formula; space group; system; method; result
tetragonal ScHfZnIn; P4mm; (110) surface plane, 8.9-Å-thick slab; optB88-vdW; near-Fermi-level density of states (DOS, window half-width ≈ 0.2 eV) 1.002 states/eV per atom
monoclinic V5Mo2; C2/m; (100) surface plane, 9.0-Å-thick slab; vdW-DF2; near-Fermi-level density of states (DOS, window half-width ≈ 0.2 eV) 1.068 states/eV per atom
Hf3TiBi2P2; P3m1; (11-20) surface, 9.4 Å film; HSE06; near-Fermi-level density of states (DOS, window half-width ≈ 0.2 eV) 0.306 states/eV per atom
cubic Sr2Rh; Fm-3m; -; SCAN+rVV10; "near-Fermi-level density of states (DOS, window half-width ≈ 0.2 eV) 0.950 states/eV per atom; average Fermi velocity 3.342 10⁵ m/s"
hexagonal Mg4Ir2GeSi; P-6m2; (11-20) surface plane, 8.4-Å-thick slab; r2SCAN+SOC; near-Fermi-level density of states (DOS, window half-width ≈ 0.2 eV) 0.355 states/eV per atom
Pt4In; Imma; -; HSE06; near-Fermi-level density of states (DOS, window half-width ≈ 0.2 eV) 0.491 states/eV per atom
tetragonal Ti4NbGe3; I4/mcm; (101) surface plane, 4.5-Å-thick slab; PBEsol; near-Fermi-level density of states (DOS, window half-width ≈ 0.2 eV) 1.185 states/eV per atom
monoclinic Ca3Pd2Sn3; C2/m; (010) surface plane, 11.5-Å-thick slab; AM05; near-Fermi-level density of states (DOS, window half-width ≈ 0.2 eV) 0.573 states/eV per atom